Computed values

rhombohedral Sb2Te3 [R-3m], Ge on Te's site, on the 6c site with 3 Sb neighbours at a mean 3.00 Å by r2SCAN+rVV10 -> Bader charge of the Ge atom in charge state -2 -0.07 e